Simulation summary

Calculations on the (112̄0) face of YO (space group No. 166) (10.7 Å thick layer) with r2SCAN yield a work function of 2.66 eV. With vdW-DF2, we obtain for a neutral In-on-Ca antisite defect (In_Ca) (14-fold site) in Ca₅Cu₂In (space group No. 69) (relative to the pure elements, supercell of 32 atoms) (remark: doubtful: it includes the strain energy of another functional's geometry) a formation energy of -0.23 eV. With MS2, we obtain for HfSSe (space group No. 11) a computed band gap of 0.75 eV. With HISS, we obtain for Sr2Pb4Te3Se3 (space group C2/m) a computed band gap of 1.43 eV. Calculations on a neutral Ta-on-Cr antisite defect (Ta_Cr) in Ta₃CrAl₂C₂ (space group No. 156) (relative to the pure elements, supercell of 32 atoms) with SevenNet-0 (machine-learned potential) yield a formation energy of -0.29 eV. With r2SCAN, we obtain for the (010) face of La₃NPBi (space group No. 11) (8.6 Å thick layer) an ionization energy of 3.04 eV. Calculations on a neutral Ti-site vacancy (V_Ti) in Ti₂HgBr₄ (space group No. 12) (28 atoms per supercell) with PBEsol yield a mean outward shift of the defect site's first shell of neighbours of -0.004 Å and a largest shift of a host atom of 0.360 Å. Calculations on a neutral Cd-site vacancy (V_Cd) in KCdCO₃F (space group No. 188) (42 atoms per supercell) with r2SCAN (remark: doubtful: the moment doesn't fit the electron count, so bands are partly filled on this k-mesh) yield a net spin moment of the cell of 1.351 μB and a largest spin moment on one atom of 0.144 μB. With HSE06, we obtain for SrCoAsO₆ (space group No. 149) a net magnetic moment of 0.22 μB/atom. Calculations on the (112̄0) face of In₂Ga₂P₃As (space group No. 156) (10.1 Å thick layer) with r2SCAN yield a computed band gap of 1.59 eV. Calculations on ZrTa5C6 (space group Cmmm) with mTASK yield a density of states within about 0.4 eV of the Fermi level of 0.267 states/eV per atom. With rVV10, we obtain for Ta₂NbMo₂S₁₀ (space group No. 1) a density of states within about 0.4 eV of the Fermi level of 0.451 states/eV per atom. Calculations on the (100) face of Cu₂GeSSe₂ (space group No. 36) (5.8 Å thick layer) with r2SCAN yield an electron affinity of 4.33 eV. Calculations on the (0001) surface of CeBr3 (space group P63/m) (12.9 Å film) with HSE06 yield a largest spin moment on one atom of 0.996 μB. Calculations on the (100) face of WMo (space group No. 129) (4.4 Å thick layer) with HSE12s yield a work function of 4.56 eV. Calculations on a neutral Se-on-Mo antisite defect (Se_Mo) in W₃MoSe₄Te₄ (space group No. 187) (relative to the pure elements, supercell of 48 atoms) with HSE06 (remark: doubtful: it includes the strain energy of another functional's geometry) yield a formation energy of 5.00 eV. With PBEsol, we obtain for La₂RhNi₃Si₄ (space group No. 115) a density of states within about 0.4 eV of the Fermi level of 0.577 states/eV per atom. With r2SCAN, we obtain for As substituting for Bi (site 1 of 2) in Ba2Bi2O7 (space group Imma) (1 in 8) a lattice constant a of 7.938 Å, a lattice constant b of 10.92 Å, a lattice constant c of 8.111 Å, a mean distance from the doped site to its 6 nearest neighbours of 1.894 Å and a change in volume per atom of -2.725 %. With PBEsol, we obtain for a Ta-on-Sc substitution (Ta_Sc) in ScRhPt₂ (space group No. 123) (1-in-8 replacement) a density of states within about 0.4 eV of the Fermi level of 0.734 states/eV per atom. With PBEsol, we obtain for Co3Cu4Ni (space group Pm) a density of 9.362 g/cm³, a mean distance to the nearest neighbour of 2.443 Å, a lattice constant a of 4.993 Å, a lattice constant b of 3.502 Å, a lattice constant c of 5.488 Å and a β of the conventional cell of 115.1 °. With PBEsol, we obtain for Ca₃LaPt₂Si₂ (space group No. 6) a bulk modulus of 59 GPa. Calculations on MgZrRhIn (space group F-43m) with PET-MAD-S 1.6 (machine-learned potential) yield a formation energy of -0.48 eV/atom. With PBEsol, we obtain for Rb₂NiS₂ (space group No. 71) a volume of 24.0 Å³/atom. Calculations on LaCu₂Zn₄ (space group No. 139) with HSE06 yield a computed band gap of 0.00 eV. Calculations on Ni substituting for Pd (12-fold site) in Pd5HgAs (space group P4/mmm) (1 in 20) with r²SCAN+rVV10 (remark: doubtful: the average over energy may be far from the value at the Fermi level itself, and can even change the other way) yield a density of states within about 0.4 eV of the Fermi level of 0.510 states/eV per atom. Calculations on a neutral In vacancy (site 3 of 3) in In5P3Sb2 (space group C2) (40-atom cell, from the pure elements) with r²SCAN+SOC (remark: doubtful: it includes the strain energy of another functional's geometry) yield a formation energy of 3.82 eV. Calculations on a neutral Co-on-Fe antisite defect (Co_Fe) in FeCo₂Ga₄ (space group No. 139) (relative to the pure elements, supercell of 28 atoms) with PBEsol yield a formation energy of -0.17 eV. With r2SCAN, we obtain for a neutral Sn vacancy (next to 1 Ag and 6 Au) in Au5Ag3In6Sn2 (space group Pmm2) (32-atom cell, from the pure elements) (remark: doubtful) a formation energy of 0.87 eV. With r2SCAN, we obtain for substitutional Re on the Sn site in stannite Cu₂HgSnSe₄ (space group No. 121) (1 of 4 replaced) a lattice constant a of 5.860 Å, a lattice constant c of 11.31 Å, a mean distance from the doped site to its 4 nearest neighbours of 2.374 Å and a change in volume per atom of -1.666 %. With PBEsol, we obtain for a neutral Pd-site vacancy (V_Pd) in YPdGa₂Al₄ (space group No. 123) (relative to the pure elements, supercell of 32 atoms) a formation energy of 3.13 eV. Calculations on Mg₉InSn₂ (space group No. 123) with PBEsol yield a density of states within about 0.4 eV of the Fermi level of 0.390 states/eV per atom. Calculations on Mg₄Zr₂Ag₃AuGa₄ (space group No. 6) with vdW-DF3-opt2 (remark: doubtful: it includes the strain energy of another functional's geometry) yield an energy of mixing from Mg2ZrAu2Ga2 and Mg2ZrAg2Ga2 in the R-3m structure of 0.944 meV/atom.